## 4H-SiC (P63mc), Ge on Si's site next to interstitial F, 4H polytype, charge -1, on the Si site with 4 C at 1.88 to 1.89 Å
DFT (r2SCAN) results
remark: such values missed their lab check
initial-state Si 2p core-level binding energy shift relative to the pristine crystal for an atom 4.6 Å from the defect center: -0.52 eV